{"compound": "Ag4AsF", "space_group": "R-3m, #166", "method": "DFT (PBEsol)", "near-Fermi-level density of states (DOS, window half-width ≈ 0.2 eV) [states/eV per atom]": 0.182}
{"compound": "PtPdNi2Si4", "space_group": "Pm", "method": "DFT (PBEsol)", "shortest Si–neighbor distance in the first coordination shell [Å]": 2.297, "maximum first-shell Si–neighbour separation r_max [Å]": 2.739}